DFT results

formula	symmetry	system	theory	remark	surface energy σ [J m-2]
Mg2SSe(11-20) surface	R3m	t_film = 10.3 Å	r2SCAN meta-GGA	doubtful: it includes the strain energy of another functional's geometry	0.58